Calculated properties

| crystal | symmetry | system | theory | remark | result |
|---|---|---|---|---|---|
| NaCl-type NpAs(001) | - | film 8.6 angstroms in thickness | PBEsol+SOC | - | E_vac − E_F 3.61 eV |
| triclinic Sn4GeSi7 | P1 | - | GAM | doubtful: the average over energy may be far from the value at the Fermi level itself, and can even change the other way | average DOS within approximately ±0.4 eV of the Fermi level 0.066 states/eV per atom |
| orthorhombic Rh3Mg2Si | Cmmm | neutral vacant magnesium site (Va_Mg) (next to 4 Mg, 8 Rh and 2 Si), 36-atom supercell, referenced to the pure elements | DFT (PBEsol) | - | formation energy E_f 3.02 eV |
| Pd7InSb2As2 | C2/m | neutral As-on-Pd antisite (12-fold site), 48-atom cell, from the pure elements | PET-MAD-S 1.6 (machine-learned potential) | - | formation energy E_f 1.53 eV |
| rhombohedral ordered Mg0.2Cd0.6Hg0.2Te | R3m | - | r2SCAN+D3(BJ)-ATM | - | calculated largest energy gap near the Fermi level 0.733 eV; calculated HOMO-LUMO energy gap ΔE_HL 0.733 eV |
| rhombohedral GaFe | R-3m | tin at the gallium position (Sn_Ga) (site 1 of 3), 1 of 13 replaced | DFT-LDA | - | average DOS within approximately ±0.4 eV of the Fermi level 0.842 states/eV per atom; spin polarization P close to the Fermi level -39.97 %; net μ_spin per cell 21.41 μB; max. atomic spin moment m_s 1.917 μB |
| hexagonal TiS | P-6m2 | nitrogen at the sulfur position (N_S), 1 of 18 replaced | hybrid DFT (HSE06) | doubtful: it includes the strain energy of another functional's geometry | substitution energy 1.59 eV |
| monoclinic SnAuPt4 | P2_1/m | - | DFT (PBEsol) | - | E_f -0.19 eV per atom |